First-principles data

InP (space group F-43m, no. 216), substitutional Se on the P sublattice at an anti-phase boundary on (110), with an in-plane translation away from the ideal structure, q = +1
functional: r²SCAN
Bader charge of Se at the site nearest the fault plane: -0.64 e
nearest-neighbor distance of Se on the site nearest the fault plane: 2.334 Å
net atomic charge of Se from Bader analysis, far from the fault: -0.88 e
nearest-neighbor distance of Se far from the fault: 2.727 Å

Ir(111), with a quarter layer of O in fcc hollows (2×2), Se atom (bonded to 2 H, and to Ir of the surface) of intact adsorbed H2Se, coverage 0.98 per nm²
functional: r2SCAN on r2SCAN+rVV10 geometries
Bader charge on Se in the ground state: 0.37 e
final-state partial charge on Se from Bader analysis, including the charge of the core hole: 0.23 e
gain in QTAIM electron population of the adsorbate due to the core hole (exaggerates the charge transfer): 0.67

2H-WSe2, tungsten divacancy, 2H polytype, at the measured lattice, charge 0, atom: Se with 2 Se at 2.49 to 2.59 Å and 1 W at 2.51 Å, bonded to the defect's own Se
functional: r²SCAN
ground-state Bader charge of Se: -0.11 e
defect-induced change in the Bader charge on selenium: 0.43 e

bare NiSi (010) substrate (Pnma axes, b < a, c), Se atom (bonded to Si and 2 Ni of the surface) of reacted H2Se (split into Se (on Ni and Si) and 2 × H (on Si)), coverage = 0.89/nm2
functional: r2SCAN on r2SCAN+rVV10 geometries
remark: the thin slab distorts; the surface is metastable, as it has a lower form; other products may be lower
Bader charge on Se in the ground state: -0.64 e
final-state partial charge on Se from Bader analysis, including the charge of the core hole: -0.53 e
gain in QTAIM electron population of the adsorbate due to the core hole (exaggerates the charge transfer): 0.90

bare Rh(111) slab, Se atom (bonded to 2 H, and to Rh of the surface) of intact adsorbed H2Se, coverage = 1.01/nm2
functional: r2SCAN on r2SCAN+rVV10 geometries
remark: at best metastable, as a reacted form is lower
Bader charge on Se in the ground state: 0.32 e
final-state partial charge on Se from Bader analysis, including the charge of the core hole: 0.17 e
gain in QTAIM electron population of the adsorbate due to the core hole (exaggerates the charge transfer): 0.74

AlSb (space group F-43m, no. 216), Se_Sb at the ISF on the (111) plane, defect charge of +1
functional: r2SCAN (VASP)
Bader charge of Se at the site nearest the fault plane: -1.5 e
closest selenium–aluminum contact at the position nearest the plane of the fault: 2.629 Å
Se off-site displacement (site nearest the fault plane): 0.01 Å
net atomic charge of Se from Bader analysis, far from the fault: -1.5 e
distance from Se to its nearest Al neighbor in the bulk-like region far from the fault: 2.627 Å
off-center displacement of Se far from the fault: 0.00 Å

AlN (space group P63mc, no. 186), Se substituting for N at a prismatic stacking fault (PSF) on (11-20), 1/2[1-101] shift, net charge +1 in units of the elementary charge
functional: r²SCAN
Bader charge of Se at the site nearest the fault plane: -1.67 e
nearest-neighbor distance of Se on the site nearest the fault plane: 2.259 Å
net atomic charge of Se from Bader analysis, far from the fault: -1.69 e
nearest-neighbor distance of Se far from the fault: 2.278 Å

SiC (space group P63mc, no. 186), substitutional Se on the Si site at the (4,2) single Shockley stacking fault on the (0001) plane, 6H polytype, Zhdanov symbol read towards the Si-terminated face, charge state q = 0
functional: r²SCAN
Bader charge of Se at the site nearest the fault plane: 0.44 e
nearest-neighbor distance of Se on the site nearest the fault plane: 1.944 Å
net atomic charge of Se from Bader analysis, far from the fault: 0.68 e
nearest-neighbor distance of Se far from the fault: 1.982 Å
relaxation volume at a bulk-like site far from the fault plane: 8.7 Å^3

Au (space group Fm-3m), Se on Au's site at the intrinsic stacking fault on (111)
functional: r²SCAN
Bader charge of Se at the site nearest the fault plane: -0.12 e
nearest-neighbor distance of Se on the site nearest the fault plane: 2.853 Å
net atomic charge of Se from Bader analysis, far from the fault: -0.12 e
nearest-neighbor distance of Se far from the fault: 2.941 Å
relaxation volume at a bulk-like site far from the fault plane: 3.8 Å^3

GaN (space group P63mc, no. 186), Se substituting for N at an IDB*-type inversion domain boundary on (10-10), defect charge of +1
functional: r²SCAN
Bader charge of Se at the site nearest the fault plane: -0.96 e
nearest-neighbor distance of Se on the site nearest the fault plane: 2.293 Å
net atomic charge of Se from Bader analysis, far from the fault: -0.93 e
nearest-neighbor distance of Se far from the fault: 2.312 Å

W (space group Im-3m, no. 229), selenium on a tungsten site at a coherent twin boundary (CTB) on (112)
functional: r²SCAN
Bader charge of Se at the site nearest the fault plane: -0.78 e
nearest-neighbor distance of Se on the site nearest the fault plane: 2.723 Å
net atomic charge of Se from Bader analysis, far from the fault: -0.75 e
nearest-neighbor distance of Se far from the fault: 2.76 Å
relaxation volume at a bulk-like site far from the fault plane: -0.1 Å^3

diamond-cubic Ge (space group Fd-3m), Se on Ge's site, at the measured lattice, charge +2, atom: Se with 4 Ge at 2.59 to 2.60 Å, part of the defect
functional: r²SCAN
ground-state Bader charge of Se: -0.58 e

gaseous bis(trimethylsilyl)selenium (Se(SiMe3)2), Se atom (bonded to 2 Si), isolated molecule
functional: r2SCAN on r2SCAN+rVV10 geometries
Bader charge on Se in the ground state: -1.26 e
final-state partial charge on Se from Bader analysis, including the charge of the core hole: -0.69 e

ZnO (space group P63mc), Se on O's site at the prismatic stacking fault on (11-20), with a shift of 1/2[1-101], charge 0
functional: r²SCAN
Bader charge of Se at the site nearest the fault plane: -0.91 e
nearest-neighbor distance of Se on the site nearest the fault plane: 2.343 Å
net atomic charge of Se from Bader analysis, far from the fault: -0.88 e
nearest-neighbor distance of Se far from the fault: 2.336 Å
relaxation volume at a bulk-like site far from the fault plane: 15.4 Å^3

Cu (space group Fm-3m, no. 225), selenium on a copper site at a coherent twin boundary (CTB) on (111)
functional: r²SCAN
Bader charge of Se at the site nearest the fault plane: -0.54 e
nearest-neighbor distance of Se on the site nearest the fault plane: 2.586 Å
net atomic charge of Se from Bader analysis, far from the fault: -0.54 e
nearest-neighbor distance of Se far from the fault: 2.584 Å
relaxation volume at a bulk-like site far from the fault plane: 7.8 Å^3